crystal & symmetry & system & expt. & theory & remark & E_surf [J/m^2] \\
\hline
wurtzite GaP & P6_3mc & (11-20) facet, film 5.8 angstroms in thickness & GaP (zinc-blende, F-43m): surface energy = 1.9 J/m² ((110) face) & PBEsol & doubtful: it includes the strain energy of another functional's geometry & 0.8 \\
Li2PtSb & F-43m & (110) facet, film 13.5 angstroms in thickness & - & PBE & - & 0.6 \\
Na4ZrCO6 & C2 & (100) facet, film 9.3 angstroms in thickness & - & PET-MAD-S 1.6+D3(BJ) (machine-learned potential) & - & 0.7 \\
strontiofluorite (SrF2) & - & (111) facet, film 13.2 angstroms in thickness & surface energy = 0.356 J/m² (single crystal, (111) face, cleavage) & r2SCAN & - & 0.4 \\
Pb2SeTe & Pmc21 & (010) surface, 7.5 Å film & - & CHGNet 0.3.0 (machine-learned potential) & - & 0.2 \\
Cs4CdAsP & R3m & (11-20) facet, film 9.3 angstroms in thickness & - & PBEsol & - & 0.2 \\
Hf2GaSi & Pmn2_1 & (100) facet, film 7.4 angstroms in thickness & - & PBE & doubtful: it includes the strain energy of another functional's geometry & 1.8 \\
Ta2WMo2 & Cm & (010) facet, film 6.8 angstroms in thickness & - & EAM (force field) & - & 2.2 \\
chalcopyrite MgSiP2 & - & (110) facet, film 4.1 angstroms in thickness & - & PBEsol & - & 0.8 \\
Zr2GaBi & Amm2 & (010) facet, film 3.9 angstroms in thickness & - & PET-OMAD-S (machine-learned potential) & - & 1.5 \\
sphalerite ZnTe & - & (110) facet, film 13.1 angstroms in thickness & surface energy = 0.56 J/m² ((110) face, fracture energy, fracture experiments) & PET-OMat-S+D3(BJ) (machine-learned potential) & - & 0.5 \\
AlNbN2 & R-3m & (11-20) surface, 4.3 Å film & - & r2SCAN & - & 2.9 \\